First-principles data

rev-vdW-DF2 run on adlayer of ZrCp on Al-terminated D023-ZrAl3(110), A = 2.45 nm² (remark: at best metastable in rev-vdW-DF2; a forced packing, past saturation) finished: work function at a coverage of 4.5 per nm² = 3.39 eV, mean Bader charge per adsorbate at 4.5 per nm² = 0.38 e
PBEsol ΔSCF on r2SCAN+rVV10 geometries run on amorphous SiO2 bearing 2.1 trimethylsiloxy (OSiMe3) groups and 2.1 OH per nm², C atom (in C3H6O2; bonded to 3 H and C) of reacted EtCOOH (turned into C4H9O2 (with CH3 from the slab, on Si)), 0.69 nm⁻² coverage (remark: its lab check passed, but had no case like this; one small patch, and a learned potential made the glass; the surface is metastable, as it has a lower form; other products may be lower) finished: C 1s core-level binding energy (CLBE, from the surface's pre-adsorption vacuum level, aligned to one measured peak) = 289.69 eV
transition-state theory with Eckart tunneling on r2SCAN-D4//ωB97X-D3(BJ) run on gas-phase ligand exchange Rh(acac)(cod) + AlI3 → Rh(cod)I + Al(acac)I2, acac: acetylacetonate, cod: 1,5-cyclooctadiene (remark: not checked against measurements; a far lower saddle may exist; overstated, as the saddle lies below the reactants; another path may be far faster) finished: log10 k at 100 °C (high-pressure limit, k in cm³ molecule⁻¹ s⁻¹) = -12.7, log10 k at 200 °C (high-pressure limit, k in cm³ molecule⁻¹ s⁻¹) = -13.5, log10 k at 300 °C (high-pressure limit, k in cm³ molecule⁻¹ s⁻¹) = -14.0, log10 k at 400 °C (high-pressure limit, k in cm³ molecule⁻¹ s⁻¹) = -14.4
DFT-r2SCAN run on N on C's site near the interface of nitrided SiO2 on the polar faces of 4H-SiC, depth 3.8 Å into 4H-SiC measured from interface 1, the (0001) Si face of 4H-SiC facing nitrided SiO2 (remark: one site in one model; one charge is only metastable; the same calculation in HSE06 missed its lab check) finished: thermodynamic charge-state transition energy (+1/0) measured from the valence band top of 4H-SiC = 2.91 eV, thermodynamic charge-state transition energy (+1/-1) measured from the valence band top of 4H-SiC = 2.79 eV, thermodynamic charge-state transition energy (0/-1) measured from the valence band top of 4H-SiC = 2.67 eV
DFT-r2SCAN run on wurtzite AlN, Si-N pair (Si_Al–N_i), charge 0, Cs symmetry, atom: the defect's N, with 1 N, 1 Si and 3 Al as neighbours finished: largest principal self-force constant with all other atoms frozen = 54.6 eV/Å², on-site force constant along the intermediate principal axis (all other atoms fixed) = 23.2 eV/Å², minimum principal value of the onsite force-constant tensor Φ_ii (all other atoms clamped) = 5.49 eV/Å²
DFT-r2SCAN run on rock salt GaN with Li on 4.17% of the cation sites and Ti on 8.33% of the cation sites, stress-free, one quasi-random Ga42Ti4Li2N48 cell (remark: the same calculation in r2SCAN+rVV10 missed its lab check) finished: relative energy with respect to the wurtzite phase = 747.5 meV per formula unit
PBEsol on rescaled r2SCAN geometries run on trigonal Ni2Al3 (P-3m1, #164), interstitial S atom (S_i), kick-out configuration with S on the Ni site, in equilibrium with 1 bar H2S and 1 bar H2, provided no compound precipitates (remark: not checked against measurements; the lowest interstitial has a host atom off its site, which may take a high barrier to reach; in the undisturbed crystal it would dissolve less, bind to vacancies more strongly and perhaps move faster) finished: log10 of the equilibrium concentration of dissolved S in atoms per host atom at 100 °C = -18.6, log10 of the equilibrium concentration of dissolved S in atoms per host atom at 400 °C = -11.2, log10 of the equilibrium concentration of dissolved S in atoms per host atom at 800 °C = -7.7
DFT-r2SCAN run on W2C (P-31m), Y migration by the vacancy mechanism, on W's site, paired with a vacancy of W finished: Bader charge of Y in the lowest-energy configuration = 1.61 e, Y magnetic moment in the lowest-energy configuration = 0 Bohr magnetons, defect relaxation volume in the ground state = 0.3 Å^3, minimum Y-C distance in the ground state = 2.55 Å, minimum Y-W distance in the ground state = 2.78 Å